* gaseous CrF⁻, quintet, anion of: chromium monofluoride: ωB97X-D3(BJ) q_Hirshfeld(Cr) -0.54 e, q_Hirshfeld(F) -0.46 e, Hirshfeld ρ_s(Cr) 3.95, Hirshfeld ρ_s(F) 0.05